DFT results

Calculations on Ba3Ag3Sn (C2/m) with r2SCAN meta-GGA yield a calculated E_gap of 0.00 eV. Calculations on ScNiRhSi2 (I-4m2) with r2SCAN meta-GGA yield a volume per atom of 14.5 Å³/atom. Calculations on AuInSb (P3m1) with r²SCAN+rVV10 yield an Au 5d orbital occupancy per atom of 9.6, a DOS-weighted average of E − E_F over occupied Au 5d states of -4.94 eV, an In 5s orbital occupancy per atom of 1.4, a DOS-weighted average of E − E_F over occupied In 5s states of -5.02 eV, an In 5p orbital occupancy per atom of 1.9 and a Sb 5s orbital occupancy per atom of 1.7. With r2SCAN meta-GGA, we obtain for ScPd5Ga (P4/mmm) a free-carrier plasma energy without interband screening of 4.45 eV, a minimum unscreened plasma energy over polarizations of 4.39 eV, a first (lowest) plasmon energy of 9.13 eV, a solar absorptance of an opaque sample of 46 %, a daylight transmission at 10 nm thickness of 15 % and a hyperbolic spectral bandwidth Δ(ħω) of 0.00 eV. With r2SCAN meta-GGA, we obtain for Zn2InTeO6 (C2/c) an E_form of -1.42 eV/atom. With r2SCAN meta-GGA, we obtain for Mg2PdZnGa (P21/m) an average Mg Bader charge of 1.54 e, an average Pd Bader charge of -1.97 e, an average Zn Bader charge of -0.92 e and an average Ga Bader charge of -0.20 e. Calculations on Pt2AuBi4 (Fd-3m) with r²SCAN+rVV10 yield an average Pt Bader charge of -0.91 e, an average Au Bader charge of -0.56 e and an average Bi Bader charge of 0.60 e. Calculations on KScW2O8 (C2/c) with r2SCAN meta-GGA yield an E_form of -2.71 eV/atom. With r²SCAN+rVV10, we obtain for KTlSiTe2Se (C2/m) a nearest-neighbour bond length d(Si–Se) of 2.23 Å, a nearest-neighbour bond length d(Si–Te) of 2.49 Å, a nearest-neighbour bond length d(Tl–Se) of 3.14 Å and a nearest-neighbour bond length d(K–Se) of 3.32 Å. Calculations on ZrRu3B2 (P6/mmm) with r2SCAN meta-GGA yield a volume per atom of 12.6 Å³/atom. Calculations on GePO3F (P21/c) with r²SCAN+rVV10 yield an avg. Bader vol. (Ge) of 20.7 Å3, an avg. Bader vol. (P) of 2.7 Å3, an avg. Bader vol. (O) of 14.9 Å3 and an avg. Bader vol. (F) of 16.1 Å3. Calculations on orthorhombic lanthanum indate (Pnma) with r2SCAN meta-GGA yield an elastic constant C11 of 245 GPa, an elastic constant C12 of 118 GPa, an elastic constant C13 of 128 GPa, an elastic constant C22 of 219 GPa, an elastic constant C23 of 116 GPa and an elastic constant C33 of 245 GPa.